1. gallium arsenide, boron–gallium defect pair (B_Ga–Ga_As), charge +1, spin 1/2, about Cs symmetry, nucleus: As with 4 Ga at 2.45 to 2.48 Å, 3.79 Å from the atom with the most spin, mean of 2 alike: PBEsol on HSE06 geometries (remark: probably depends on the cell's size) eQV_zz/h at the ⁷⁵As nucleus 29.0 MHz, net unpaired spin inside the atomic Voronoi polyhedron 0.029 electrons
2. wurtzite GaN in P63mc, As on N's site next to Fe on Ga's site, charge +2, spin 5/2, about Cs symmetry, nucleus: As with 1 Fe at 2.32 Å and 3 Ga at 2.35 to 2.42 Å, part of the defect, 2.32 Å from the atom with the most spin: DD-PBE0 on HSE06 geometries (remark: a state with opposed spins is lower; not HSE06's ground state) eQV_zz/h at the ⁷⁵As nucleus -215 MHz, net unpaired spin inside the atomic Voronoi polyhedron 0.183 electrons